Computed values

At the r²SCAN level, CuInSSe (Cc, #9) shows an E_f of -0.61 eV atom⁻¹.

According to LDA, Ta3V3N4 (tantalum vanadium nitride) (P4mm, #99) (remark: doubtful: it includes the strain energy of another functional's geometry) has an E_f of -1.24 eV atom⁻¹.

At the HSE06 level, intermetallic Lu2Mn3NiGa4 (C222, #21) (remark: not the ground state; doubtful) shows an E_f of -0.37 eV atom⁻¹.

At the PBEsol level, intermetallic Mn2InGa (P4/mmm, #123) shows an E_f of 0.06 eV atom⁻¹.

According to PBEsol, CsK2Br3 (P-3m1) has an E_f of -1.87 eV atom⁻¹.

At the optB86b-vdW level, CsC8 (cesium carbide) (P6/mmm, #191) shows an E_f of -0.10 eV atom⁻¹. Experimentally, CsC8 (phase not stated) has a formation enthalpy of -20.2 kcal/mol (298 K).

According to LAK, intermetallic TiCoNiAl (Pmmm, #47) (remark: doubtful: it includes the strain energy of another functional's geometry) has an E_f of -0.36 eV atom⁻¹.

At the PBEsol level, CdZnO2 (cadmium zinc oxide) (P-4m2, #115) shows an E_f of -1.21 eV atom⁻¹.